DFT results

1. MgBaS2(100) surface (space group Pnma, no. 62), 14.3 Å thick layer: PBEsol+D3(BJ) electron affinity (EA) 3.87 eV
2. TlCO2H, (001)-oriented film, thickness ≈ 9 Å, Se substituted for the outermost O: MS0 electron affinity (EA) 3.53 eV
3. In5PAs4(100) surface (space group Imm2, no. 44), 8.6 Å thick layer: r²SCAN electron affinity (EA) 3.96 eV
4. TlYSSe(11-20) surface (space group P6_3mc, no. 186), 10.1 Å thick layer: GGA-PBEsol electron affinity (EA) 2.76 eV